Simulation summary

## TiRhPtZn(100) (I4̄m2, No. 119), 10.0 Å thin film
DFT (PBEsol) results
work function: 4.65 eV

## Ca2Ir4InGe3 (C222), Pt substituting for Ir (site 1 of 3), 1 in 12
hybrid DFT (HSE06) results
density of states within about 0.4 eV of the Fermi level: 0.336 states/eV per atom

## Na₃InCl₆ (R3̄, No. 148), Se(Cl) center, 1 out of 18
hybrid DFT (HSE06) results
lattice constant a: 7.077 Å
lattice constant c: 18.02 Å
mean distance from the doped site to its 4 nearest neighbours: 2.966 Å
change in volume per atom: 1.470 %

## Zn₂SnGeAs₄ (I4̄, No. 82)
DFT-LDA results
bulk modulus: 66 GPa

## LaSF (P4/nmm), Br substituting for F, 6.25% Br
DD-r2SCANH results
theoretical widest gap near the Fermi level: 2.902 eV
theoretical gap between filled and empty levels: 2.902 eV
expt.: undoped LaSF (tetragonal, PbFCl type, P4/nmm): optical gap = 3.0 eV (diffuse reflectance)

## Cu₂InAlS₄ (I4̄2m, No. 121), Zn(Cu) center, 1 out of 8
WC results
remark: doubtful: it includes the strain energy of another functional's geometry
substitution energy: 0.35 eV

## MgZn4S4Te (R3m), (11-20) surface, 7.9 Å film
HISS results
remark: doubtful: it includes the strain energy of another functional's geometry
surface energy: 0.37 J/m²

## Li₄ScIn₃Te₈ (C2/m, No. 12)
DFT (PBEsol) results
volume: 26.1 Å³ per atom

## Mg2NiAg (Fm-3m), (110) surface, 8.9 Å film
DFT (PBEsol) results
density of states within about 0.2 eV of the Fermi level: 0.452 states/eV per atom

## MgCu₅(101̄0) (R32, No. 155), 6.5 Å thin film
BEEF-vdW results
remark: doubtful: it includes the strain energy of another functional's geometry
surface energy: 1.32 J/m²

## Cu7IrAl8O16 (C2/m), middle pair
PET-OMat-S (machine-learned potential) results
interaction energy of the pair (negative for attraction): 0.045 eV

## Hf₂STe₃ (C2/m, No. 12), 2D sheet, 1-layer
rVV10 results
theoretical band gap: 0.00 eV